Relaxed structures from a DFT study of these cases:
- a Si dangling bond (backed by three C) with added NH2 near the interface of nitrided SiO2 on the polar faces of 4H-SiC
- a Si dangling bond (backed by three C) near the interface of nitrided SiO2 on the polar faces of 4H-SiC

They can include metastable forms and reference structures, such as a clean host or a free molecule. Learned potentials proposed many of the starting structures, and made any amorphous part.

A periodic cell (C83H4N14O62Si122, charge +2), relaxed in r2SCAN:
285
Lattice="11.0972 0 0 -0.4268 11.089 0 -0.4669 -0.38 26.8402" pbc="T T T"
C 7.979 0.705 0.536
C 2.019 2.061 0.707
C 6.331 6.514 0.742
C 3.274 7.282 0.672
C 0.208 7.943 0.668
C 10.122 2.942 0.787
N 4.999 1.38 0.919
C 1.208 5.056 0.857
N 8.372 8.789 0.884
N 5.4 9.572 0.861
N 2.445 10.255 0.939
N 10.537 10.974 0.893
N 7.087 3.61 0.967
N 4.184 4.284 0.97
N 9.241 5.827 1.004
Si 7.099 10.016 1.236
Si 1.57 0.332 1.345
Si 9.719 1.141 1.291
Si 6.676 1.903 1.336
Si 3.748 2.587 1.347
Si 5.023 7.864 1.266
Si 1.989 8.566 1.322
Si 10.041 9.297 1.28
Si 4.135 10.765 1.348
Si 0.756 3.33 1.412
Si 8.77 4.135 1.416
Si 5.833 4.775 1.424
Si 2.936 5.508 1.416
Si 8.045 7.081 1.393
Si -0.165 6.245 1.453
C 1.573 0.379 3.243
C 9.679 1.134 3.204
C 6.704 1.858 3.235
C 4.985 7.773 3.185
C 1.989 8.496 3.218
C 10.123 9.238 3.201
C 7.123 10.03 3.176
C 4.137 10.735 3.243
C 3.707 2.592 3.252
C 0.739 3.334 3.285
C 8.825 4.089 3.29
C 5.848 4.829 3.295
C 2.875 5.564 3.288
C -0.126 6.288 3.309
C 7.971 7.058 3.273
Si 6.693 8.303 3.85
Si 8.829 10.493 3.833
Si 6.27 0.145 3.869
Si 3.28 0.873 3.883
Si 0.292 1.608 3.874
Si 8.399 2.356 3.878
Si 5.418 3.091 3.889
Si 2.446 3.829 3.903
Si 10.539 4.561 3.911
Si 7.549 5.329 3.911
Si 4.575 6.064 3.895
Si 1.583 6.786 3.898
Si 9.683 7.54 3.895
Si 3.705 9.013 3.857
Si 0.714 9.746 3.865
C 8.831 10.478 5.744
C 6.271 0.137 5.774
C 3.286 0.873 5.782
C 0.295 1.606 5.77
C 8.407 2.35 5.776
C 5.427 3.093 5.783
C 2.443 3.833 5.79
C 10.543 4.568 5.794
C 7.552 5.323 5.795
C 4.575 6.063 5.786
C 1.582 6.79 5.792
C 9.682 7.536 5.785
C 6.688 8.282 5.763
C 3.706 9.004 5.766
C 0.722 9.735 5.766
Si 1.579 0.37 6.392
Si 9.687 1.107 6.385
Si 6.704 1.857 6.409
Si 3.725 2.599 6.405
Si 0.734 3.333 6.399
Si 8.83 4.082 6.399
Si 5.849 4.821 6.414
Si 2.873 5.56 6.408
Si -0.131 6.3 6.404
Si 7.974 7.046 6.41
Si 4.991 7.78 6.411
Si 2.005 8.51 6.417
Si 10.113 9.255 6.404
Si 7.125 9.995 6.398
Si 4.139 10.727 6.407
C 1.578 0.366 8.276
C 9.683 1.105 8.267
C 6.699 1.865 8.301
C 3.727 2.606 8.287
C 0.729 3.338 8.283
C 8.82 4.092 8.275
C 5.841 4.824 8.305
C 2.872 5.564 8.289
C -0.141 6.311 8.283
C 7.973 7.047 8.305
C 4.986 7.779 8.306
C 1.999 8.514 8.317
C 10.112 9.262 8.3
C 7.121 9.996 8.295
C 4.133 10.729 8.306
Si -0.121 -0.107 8.935
Si 7.983 0.627 8.932
Si 4.994 1.365 8.94
Si 2.031 2.079 8.889
Si 10.09 2.837 8.864
Si 7.128 3.592 8.936
Si 4.142 4.327 8.949
Si 1.161 5.095 8.889
Si 9.263 5.805 8.934
Si 6.269 6.545 8.945
Si 8.408 8.77 8.94
Si 5.417 9.494 8.947
Si 3.284 7.278 8.957
Si 0.288 8.021 8.953
Si 2.427 10.235 8.956
C 10.078 2.841 10.712
C 1.156 5.113 10.75
C -0.116 -0.093 10.84
C 7.98 0.638 10.828
C 4.984 1.371 10.834
C 2.039 2.071 10.751
C 7.131 3.602 10.829
C 9.262 5.808 10.836
C 6.268 6.55 10.84
C 8.408 8.784 10.832
C 5.406 9.488 10.845
C 4.14 4.333 10.857
C 3.271 7.275 10.861
C 0.27 8.022 10.86
C 2.416 10.234 10.866
Si 0.717 3.345 11.158
Si 9.698 1.153 11.445
Si 8.854 4.073 11.447
Si 1.579 0.401 11.517
Si 6.689 1.88 11.452
Si 3.695 2.608 11.476
Si 5.855 4.83 11.493
Si 2.832 5.547 11.501
Si -0.133 6.284 11.502
Si 7.977 7.059 11.457
Si 4.974 7.757 11.502
Si 1.972 8.502 11.497
Si 10.107 9.288 11.489
Si 7.11 10.006 11.464
Si 4.13 10.734 11.474
C 0.733 3.327 12.881
C 9.72 1.176 13.339
C 6.679 1.888 13.316
C 7.985 7.072 13.322
C 7.105 10.01 13.343
C 3.684 2.616 13.378
C 8.899 4.053 13.354
C 5.902 4.836 13.402
C 2.817 5.505 13.43
C -0.133 6.254 13.45
C 4.955 7.724 13.412
C 1.958 8.489 13.376
C 10.106 9.317 13.395
C 4.131 10.717 13.36
C 1.586 0.419 13.499
Si 0.349 1.844 13.915
Si 8.398 2.368 13.941
Si 2.203 3.742 13.908
Si -0.382 4.387 13.92
Si 7.658 5.339 13.95
Si 3.671 8.99 13.935
Si 6.248 0.163 13.969
Si 3.326 0.895 14.027
Si 5.414 3.135 14.013
Si 9.664 7.592 13.98
Si 6.663 8.272 14.008
Si 8.792 10.562 13.958
Si 4.541 5.967 14.073
Si 1.559 6.74 14.103
Si 0.709 9.749 14.092
C 0.725 3.303 15.207
O 3.634 0.976 15.645
O 8.39 2.204 15.575
O 7.994 5.411 15.55
O 3.484 8.943 15.559
O 8.542 10.749 15.59
N 6.297 0.43 15.702
O 4.519 5.676 15.705
N 9.502 7.774 15.689
N 6.529 8.23 15.703
N 5.37 3.114 15.764
N 0.734 9.433 15.831
N 1.641 6.803 15.871
H 5.617 8.275 16.136
Si 7.918 0.772 16.217
Si 5.05 1.478 16.318
H 0.708 3.277 16.295
Si 2.131 8.444 16.319
H 7.24 8.614 16.305
Si 9.002 6.301 16.453
O 10.387 5.443 16.695
Si -0.62 8.775 16.722
Si 5.004 4.506 16.756
Si 0.629 6.254 17.198
O 6.125 5.189 17.712
O 0.05 7.688 17.733
O 7.913 0.874 17.791
O 3.91 3.938 17.845
O 8.262 6.739 17.787
O 2.612 8.43 17.835
O 9.735 9.678 17.837
O 4.906 1.528 17.929
Si 6.891 6.346 18.542
O 1.176 5.653 18.616
O 5.991 7.691 18.691
O 0.301 0.623 18.811
Si 3.993 2.599 18.778
O 2.515 1.989 18.981
Si 10.013 10.464 19.227
Si 7.626 0.394 19.304
O 6.039 10.341 19.338
Si 2.485 8.851 19.382
O 2.098 10.419 19.394
Si 1.729 0.732 19.579
O 9.014 -0.227 19.804
Si 5.554 8.835 19.761
O 7.435 5.805 19.954
Si 0.693 6.37 20.038
O 3.966 8.759 20.006
O 10.152 6.214 20.122
O 1.444 7.83 20.1
O 7.413 1.745 20.156
O 4.632 2.828 20.231
O -0.375 9.791 20.558
Si 8.813 5.525 20.765
O 8.935 3.9 20.887
O 1.403 0.855 21.174
O 6.247 8.436 21.156
Si 7.926 2.717 21.362
O 1.206 5.638 21.393
Si 5.133 2.623 21.752
Si 0.205 10.657 21.829
O 6.554 3.385 21.93
O 5.427 1.072 22.149
O 8.583 6.16 22.226
O 7.579 10.438 22.164
O 8.665 1.839 22.511
Si 6.602 9.209 22.514
O 10.522 0.019 22.778
O 3.988 3.125 22.762
O 1.262 9.891 22.795
Si 8.972 0.325 23.001
Si 1.304 5.776 22.993
O 5.294 9.804 23.248
O 2.363 6.917 23.436
Si 5.268 0.235 23.524
Si 7.732 6.627 23.494
O 7.337 8.18 23.477
O 1.831 4.374 23.57
O 6.4 5.718 23.664
O -0.087 6.137 23.728
O 3.709 0.224 23.873
Si 3.189 3.662 24.045
Si 2.028 10.354 24.152
O 8.624 0.014 24.573
O 4.589 7.321 24.73
O 6.129 0.866 24.77
O 4.201 4.683 24.795
Si 5.3 5.862 24.823
O 8.638 6.542 24.816
Si 2.992 7.53 24.778
O 2.559 9.056 24.941
O 1.496 0.126 25.124
O 2.653 2.533 25.078
Si 10.128 6.051 25.075
O -0.059 2.161 25.199
O 8.257 2.376 25.345
Si 7.592 0.871 25.491
O 9.984 4.475 25.461
Si 1.419 1.651 25.662
Si 9.728 2.913 25.8
O 2.514 6.699 26.116
O -0.281 7.154 26.112
O 6.14 5.862 26.207
H 0.786 4.68 26.607

A periodic cell (C83H4N14O62Si122), relaxed in r2SCAN:
285
Lattice="11.0972 0 0 -0.4268 11.089 0 -0.4669 -0.38 26.8402" pbc="T T T"
C 7.986 0.701 0.546
C 2.027 2.058 0.714
C 3.286 7.288 0.696
C 0.208 7.947 0.688
C 10.129 2.939 0.797
C 6.341 6.515 0.756
N 5.005 1.377 0.925
C 1.215 5.058 0.865
N 8.374 8.786 0.888
N 5.405 9.566 0.867
N 2.449 10.249 0.942
N 10.543 10.97 0.898
N 7.094 3.607 0.972
N 4.193 4.284 0.973
N 9.25 5.824 1.007
Si 9.729 1.135 1.31
Si 5.027 7.852 1.282
Si 1.994 8.55 1.334
Si 10.046 9.288 1.297
Si 7.103 10.007 1.256
Si 1.576 0.324 1.362
Si 6.68 1.902 1.352
Si 3.757 2.588 1.363
Si 0.763 3.331 1.426
Si 8.776 4.135 1.432
Si 5.842 4.776 1.437
Si 2.944 5.514 1.428
Si 8.049 7.076 1.405
Si 4.139 10.757 1.363
Si -0.158 6.249 1.467
C 9.683 1.133 3.214
C 6.709 1.856 3.244
C 4.993 7.772 3.199
C 1.992 8.497 3.231
C 10.125 9.238 3.211
C 7.128 10.028 3.186
C 1.577 0.378 3.251
C 3.712 2.591 3.26
C 0.745 3.333 3.293
C 8.831 4.088 3.299
C 5.855 4.828 3.303
C 2.882 5.563 3.295
C -0.12 6.287 3.318
C 7.98 7.057 3.28
C 4.141 10.733 3.25
Si 8.837 10.486 3.847
Si 6.276 0.14 3.879
Si 3.287 0.869 3.892
Si 0.299 1.604 3.886
Si 8.406 2.353 3.89
Si 5.426 3.089 3.9
Si 2.453 3.828 3.914
Si 10.546 4.561 3.923
Si 7.556 5.328 3.922
Si 4.583 6.062 3.906
Si 1.591 6.786 3.909
Si 9.689 7.538 3.906
Si 6.699 8.297 3.861
Si 3.71 9.005 3.865
Si 0.721 9.738 3.874
C 6.275 0.137 5.781
C 3.289 0.873 5.787
C 0.299 1.607 5.778
C 8.411 2.351 5.784
C 5.431 3.093 5.789
C 2.447 3.834 5.797
C 10.548 4.569 5.803
C 7.557 5.324 5.803
C 4.579 6.063 5.794
C 1.587 6.79 5.799
C 9.687 7.537 5.793
C 6.694 8.282 5.77
C 3.71 9.004 5.773
C 0.726 9.736 5.773
C 8.835 10.48 5.754
Si 1.58 0.37 6.398
Si 9.689 1.11 6.393
Si 6.706 1.86 6.415
Si 3.727 2.6 6.411
Si 0.735 3.335 6.408
Si 8.832 4.084 6.407
Si 5.851 4.824 6.421
Si 2.875 5.563 6.415
Si -0.129 6.304 6.411
Si 7.978 7.05 6.418
Si 4.994 7.784 6.417
Si 2.007 8.513 6.421
Si 10.116 9.258 6.411
Si 7.128 9.998 6.405
Si 4.14 10.729 6.412
C 1.583 0.366 8.28
C 9.689 1.105 8.274
C 6.705 1.863 8.306
C 3.732 2.604 8.291
C 0.735 3.338 8.289
C 8.826 4.09 8.281
C 5.847 4.823 8.311
C 2.877 5.563 8.295
C -0.135 6.31 8.289
C 7.98 7.046 8.312
C 4.992 7.779 8.31
C 2.005 8.513 8.321
C 10.118 9.261 8.306
C 7.126 9.995 8.301
C 4.139 10.728 8.31
Si -0.118 -0.104 8.935
Si 7.985 0.63 8.934
Si 4.997 1.368 8.94
Si 2.033 2.08 8.889
Si 10.093 2.839 8.868
Si 7.13 3.594 8.937
Si 4.144 4.328 8.95
Si 1.162 5.096 8.892
Si 9.266 5.808 8.936
Si 6.272 6.548 8.947
Si 8.411 8.773 8.942
Si 5.42 9.497 8.947
Si 3.287 7.281 8.957
Si 0.291 8.023 8.952
Si 2.429 10.237 8.954
C 10.086 2.838 10.717
C -0.11 -0.095 10.843
C 7.987 0.636 10.832
C 4.992 1.369 10.836
C 2.044 2.071 10.752
C 7.136 3.6 10.832
C 1.163 5.109 10.754
C 9.268 5.806 10.841
C 6.274 6.548 10.844
C 8.413 8.781 10.838
C 5.413 9.487 10.848
C 4.146 4.331 10.86
C 3.277 7.273 10.864
C 0.278 8.02 10.863
C 2.423 10.232 10.868
Si 0.731 3.336 11.157
Si 9.708 1.146 11.44
Si 6.699 1.875 11.445
Si 8.864 4.066 11.44
Si 1.589 0.397 11.505
Si 3.704 2.603 11.467
Si 5.865 4.825 11.486
Si 2.843 5.543 11.493
Si -0.123 6.279 11.494
Si 7.987 7.053 11.453
Si 4.983 7.754 11.495
Si 1.982 8.498 11.491
Si 10.116 9.282 11.482
Si 7.119 10.002 11.46
Si 4.14 10.729 11.466
C 0.733 3.33 12.882
C 9.724 1.173 13.34
C 6.683 1.886 13.316
C 7.989 7.069 13.325
C 7.11 10.007 13.344
C 3.688 2.614 13.378
C 8.9 4.053 13.355
C 5.905 4.836 13.405
C 2.822 5.505 13.431
C 4.96 7.725 13.413
C 1.963 8.49 13.379
C 10.11 9.315 13.396
C 4.136 10.716 13.359
C 1.591 0.419 13.5
C -0.13 6.256 13.452
Si 0.357 1.841 13.906
Si 8.406 2.364 13.929
Si 2.211 3.739 13.897
Si -0.377 4.384 13.907
Si 7.665 5.334 13.941
Si 3.68 8.987 13.926
Si 8.8 10.557 13.948
Si 6.258 0.16 13.953
Si 3.333 0.892 14.015
Si 5.422 3.131 13.997
Si 9.672 7.585 13.968
Si 6.673 8.268 14
Si 4.549 5.965 14.062
Si 1.567 6.735 14.089
Si 0.715 9.748 14.078
C 0.733 3.3 15.203
O 3.638 0.971 15.642
O 8.393 2.2 15.572
O 8.001 5.404 15.551
O 3.493 8.943 15.558
O 8.55 10.743 15.589
N 6.302 0.421 15.7
O 4.521 5.673 15.704
N 9.512 7.769 15.687
N 6.538 8.202 15.702
N 5.375 3.109 15.76
N 0.739 9.435 15.831
N 1.644 6.804 15.871
H 5.622 8.328 16.108
Si 7.923 0.767 16.2
Si 5.058 1.472 16.302
H 0.717 3.275 16.292
Si 2.136 8.445 16.303
H 7.246 8.618 16.285
Si 9.008 6.298 16.442
Si 5.007 4.501 16.738
O 10.39 5.441 16.711
Si -0.612 8.77 16.712
Si 0.634 6.258 17.191
O 6.125 5.181 17.711
O 0.054 7.689 17.739
O 7.923 0.869 17.781
O 3.919 3.936 17.845
O 8.273 6.731 17.787
O 2.61 8.442 17.828
O 9.741 9.67 17.838
O 4.911 1.52 17.921
Si 6.896 6.34 18.525
O 1.18 5.658 18.619
O 5.999 7.686 18.693
O 0.31 0.619 18.806
Si 4.003 2.594 18.765
O 2.522 1.989 18.981
Si 10.019 10.461 19.22
Si 7.635 0.393 19.289
O 6.05 10.337 19.339
Si 2.489 8.852 19.373
O 2.108 10.423 19.411
Si 1.735 0.733 19.577
O 9.024 -0.22 19.802
Si 5.561 8.831 19.756
O 7.434 5.799 19.946
Si 0.694 6.376 20.033
O 3.971 8.757 19.998
O 7.417 1.742 20.147
O 10.151 6.217 20.123
O 1.449 7.835 20.101
O 4.636 2.814 20.227
O -0.372 9.796 20.559
Si 8.81 5.525 20.758
O 8.936 3.897 20.882
O 1.398 0.866 21.171
O 6.245 8.434 21.157
Si 7.926 2.713 21.354
O 1.2 5.649 21.395
Si 5.134 2.617 21.748
Si 0.207 10.664 21.829
O 6.555 3.384 21.92
O 5.441 1.071 22.152
O 8.575 6.154 22.219
O 7.59 10.428 22.161
O 8.662 1.834 22.504
Si 6.608 9.204 22.515
O 10.523 0.023 22.778
O 3.988 3.117 22.757
O 1.268 9.902 22.791
Si 8.971 0.323 23.005
Si 1.297 5.779 22.999
O 5.305 9.806 23.25
O 2.349 6.921 23.444
Si 5.279 0.237 23.531
Si 7.732 6.615 23.497
O 7.341 8.17 23.472
O 1.835 4.371 23.553
O 6.398 5.71 23.663
O -0.097 6.124 23.732
O 3.717 0.228 23.863
Si 3.188 3.66 24.042
Si 2.037 10.357 24.152
O 8.619 0.006 24.572
O 4.591 7.319 24.695
O 6.138 0.865 24.775
O 4.203 4.68 24.782
Si 5.299 5.863 24.828
O 8.637 6.528 24.812
Si 2.993 7.524 24.79
O 2.575 9.06 24.928
O 1.504 0.13 25.119
O 2.651 2.531 25.07
Si 10.128 6.047 25.095
O -0.054 2.155 25.206
O 8.269 2.364 25.346
Si 7.599 0.863 25.513
O 9.984 4.465 25.459
Si 1.423 1.65 25.679
Si 9.734 2.907 25.819
O 2.527 6.703 26.119
O -0.286 7.143 26.118
O 6.134 5.864 26.206
H 0.793 4.683 26.615

A periodic cell (C83H4N14O62Si122), relaxed in r2SCAN:
285
Lattice="11.0972 0 0 -0.4268 11.089 0 -0.4669 -0.38 26.8402" pbc="T T T"
C 7.993 0.699 0.544
C 2.034 2.057 0.713
C 3.294 7.287 0.695
C 0.216 7.946 0.687
C 10.136 2.937 0.796
C 6.348 6.513 0.755
N 5.012 1.375 0.924
C 1.222 5.056 0.864
N 8.382 8.784 0.887
N 5.412 9.564 0.866
N 2.457 10.248 0.941
N 10.55 10.969 0.897
N 7.102 3.606 0.971
N 4.2 4.282 0.972
N 9.257 5.822 1.006
Si 9.736 1.133 1.309
Si 5.035 7.851 1.281
Si 2.001 8.549 1.333
Si 10.053 9.287 1.296
Si 7.111 10.005 1.255
Si 1.584 0.322 1.361
Si 6.688 1.9 1.351
Si 3.765 2.586 1.362
Si 0.771 3.33 1.425
Si 8.784 4.134 1.431
Si 5.849 4.775 1.436
Si 2.951 5.513 1.427
Si 8.056 7.074 1.404
Si 4.146 10.756 1.362
Si -0.151 6.248 1.466
C 1.585 0.376 3.25
C 9.69 1.132 3.213
C 6.717 1.854 3.243
C 5.001 7.771 3.198
C 1.999 8.495 3.23
C 10.133 9.237 3.21
C 7.136 10.027 3.185
C 4.149 10.731 3.249
C 3.72 2.589 3.259
C 0.752 3.332 3.292
C 8.838 4.086 3.298
C 5.863 4.826 3.302
C 2.889 5.562 3.294
C -0.112 6.285 3.317
C 7.987 7.055 3.279
Si 8.844 10.485 3.845
Si 6.283 0.138 3.878
Si 3.294 0.867 3.891
Si 0.307 1.603 3.885
Si 8.414 2.351 3.889
Si 5.433 3.087 3.899
Si 2.46 3.827 3.913
Si 10.554 4.559 3.922
Si 7.564 5.326 3.921
Si 4.59 6.061 3.905
Si 1.598 6.785 3.908
Si 9.697 7.536 3.905
Si 6.706 8.295 3.86
Si 3.717 9.004 3.864
Si 0.729 9.736 3.874
C 6.283 0.136 5.78
C 3.297 0.871 5.786
C 0.307 1.605 5.777
C 8.419 2.349 5.783
C 5.439 3.092 5.788
C 2.454 3.832 5.796
C 10.555 4.567 5.801
C 7.564 5.323 5.802
C 4.587 6.061 5.793
C 1.594 6.789 5.798
C 9.695 7.535 5.792
C 6.702 8.281 5.769
C 3.718 9.002 5.772
C 0.734 9.734 5.772
C 8.843 10.478 5.753
Si 1.588 0.369 6.397
Si 9.696 1.108 6.392
Si 6.713 1.858 6.414
Si 3.734 2.598 6.41
Si 0.743 3.333 6.407
Si 8.84 4.083 6.406
Si 5.859 4.822 6.42
Si 2.883 5.561 6.414
Si -0.121 6.302 6.41
Si 7.985 7.048 6.417
Si 5.001 7.782 6.416
Si 2.014 8.511 6.42
Si 10.124 9.256 6.41
Si 7.135 9.997 6.404
Si 4.148 10.727 6.411
C 1.591 0.364 8.279
C 9.697 1.104 8.273
C 6.713 1.862 8.305
C 3.74 2.603 8.29
C 0.743 3.336 8.288
C 8.834 4.089 8.28
C 5.854 4.821 8.31
C 2.884 5.561 8.294
C -0.127 6.308 8.288
C 7.987 7.045 8.311
C 4.999 7.777 8.309
C 2.012 8.511 8.32
C 10.125 9.26 8.305
C 7.134 9.994 8.3
C 4.146 10.726 8.309
Si -0.11 -0.106 8.934
Si 7.993 0.629 8.933
Si 5.004 1.366 8.938
Si 2.041 2.079 8.888
Si 10.1 2.837 8.867
Si 7.137 3.592 8.936
Si 4.151 4.327 8.948
Si 1.17 5.095 8.891
Si 9.273 5.806 8.935
Si 6.279 6.546 8.946
Si 8.419 8.771 8.941
Si 5.427 9.495 8.946
Si 3.294 7.279 8.955
Si 0.298 8.022 8.951
Si 2.437 10.235 8.953
C 10.093 2.836 10.716
C -0.103 -0.097 10.842
C 7.995 0.634 10.831
C 4.999 1.367 10.835
C 2.051 2.069 10.751
C 7.144 3.598 10.831
C 1.17 5.107 10.753
C 9.276 5.804 10.839
C 6.282 6.546 10.843
C 8.421 8.779 10.837
C 5.42 9.485 10.847
C 4.154 4.329 10.859
C 3.284 7.271 10.863
C 0.285 8.018 10.862
C 2.43 10.23 10.867
Si 0.738 3.335 11.156
Si 9.715 1.145 11.439
Si 6.707 1.873 11.444
Si 8.872 4.065 11.439
Si 1.596 0.395 11.505
Si 3.711 2.601 11.466
Si 5.872 4.823 11.485
Si 2.85 5.541 11.492
Si -0.115 6.277 11.493
Si 7.994 7.051 11.452
Si 4.991 7.752 11.494
Si 1.99 8.496 11.49
Si 10.124 9.281 11.481
Si 7.127 10 11.459
Si 4.147 10.727 11.465
C 0.741 3.328 12.88
C 9.732 1.172 13.339
C 6.69 1.885 13.315
C 7.996 7.068 13.324
C 7.117 10.005 13.343
C 3.695 2.612 13.377
C 8.907 4.051 13.354
C 5.912 4.834 13.403
C 2.83 5.504 13.43
C 4.967 7.723 13.412
C 1.971 8.488 13.378
C 10.118 9.313 13.396
C 4.143 10.714 13.358
C 1.599 0.417 13.499
C -0.123 6.254 13.451
Si 0.364 1.839 13.905
Si 8.413 2.362 13.928
Si 2.219 3.737 13.896
Si -0.369 4.382 13.905
Si 7.672 5.333 13.94
Si 3.688 8.985 13.925
Si 8.807 10.555 13.947
Si 6.265 0.158 13.952
Si 3.341 0.89 14.014
Si 5.43 3.129 13.996
Si 9.68 7.583 13.967
Si 6.681 8.266 13.999
Si 4.556 5.963 14.061
Si 1.575 6.733 14.088
Si 0.723 9.747 14.077
C 0.741 3.299 15.202
O 3.646 0.969 15.641
O 8.401 2.199 15.57
O 8.008 5.402 15.55
O 3.501 8.941 15.557
O 8.558 10.741 15.588
N 6.309 0.42 15.698
O 4.528 5.671 15.702
N 9.52 7.767 15.686
N 6.545 8.201 15.7
N 5.382 3.107 15.759
N 0.747 9.433 15.83
N 1.651 6.801 15.87
H 5.629 8.326 16.107
Si 7.93 0.766 16.199
Si 5.065 1.47 16.301
H 0.724 3.273 16.291
Si 2.144 8.442 16.302
H 7.253 8.616 16.284
Si 9.014 6.296 16.441
Si 5.014 4.499 16.737
O 10.397 5.439 16.711
Si -0.604 8.768 16.711
Si 0.641 6.256 17.189
O 6.132 5.179 17.71
O 0.061 7.687 17.738
O 7.93 0.868 17.78
O 3.926 3.933 17.843
O 8.279 6.73 17.786
O 2.619 8.435 17.827
O 9.75 9.669 17.837
O 4.918 1.519 17.92
Si 6.902 6.339 18.524
O 1.187 5.656 18.618
O 6.004 7.685 18.691
O 0.312 0.621 18.808
Si 4.009 2.591 18.762
O 2.528 1.986 18.977
Si 10.025 10.46 19.219
Si 7.64 0.391 19.287
O 6.054 10.336 19.335
Si 2.495 8.85 19.37
O 2.111 10.419 19.402
Si 1.74 0.731 19.574
O 9.027 -0.226 19.8
Si 5.566 8.831 19.754
O 7.44 5.8 19.945
Si 0.7 6.374 20.032
O 3.977 8.757 19.998
O 7.423 1.74 20.145
O 10.157 6.215 20.122
O 1.455 7.833 20.1
O 4.64 2.811 20.225
O -0.366 9.795 20.558
Si 8.817 5.523 20.756
O 8.942 3.895 20.879
O 1.409 0.862 21.169
O 6.252 8.435 21.154
Si 7.932 2.711 21.352
O 1.206 5.647 21.394
Si 5.14 2.615 21.746
Si 0.215 10.663 21.828
O 6.56 3.382 21.917
O 5.448 1.07 22.151
O 8.582 6.151 22.218
O 7.598 10.426 22.16
O 8.667 1.833 22.503
Si 6.616 9.203 22.513
O 10.53 0.026 22.776
O 3.994 3.115 22.756
O 1.274 9.9 22.791
Si 8.978 0.323 23.004
Si 1.304 5.778 22.998
O 5.312 9.804 23.248
O 2.356 6.92 23.443
Si 5.286 0.235 23.53
Si 7.739 6.612 23.495
O 7.348 8.167 23.47
O 1.841 4.37 23.552
O 6.405 5.707 23.662
O -0.09 6.123 23.731
O 3.724 0.226 23.862
Si 3.195 3.658 24.041
Si 2.044 10.355 24.152
O 8.628 0.005 24.571
O 4.598 7.317 24.694
O 6.146 0.864 24.773
O 4.21 4.678 24.78
Si 5.306 5.861 24.828
O 8.644 6.526 24.811
Si 3.001 7.523 24.789
O 2.582 9.058 24.927
O 1.512 0.128 25.119
O 2.657 2.529 25.069
Si 10.135 6.046 25.094
O -0.047 2.153 25.205
O 8.276 2.363 25.345
Si 7.606 0.861 25.512
O 9.992 4.463 25.458
Si 1.431 1.648 25.678
Si 9.741 2.906 25.818
O 2.534 6.701 26.117
O -0.279 7.142 26.117
O 6.141 5.862 26.205
H 0.8 4.682 26.614
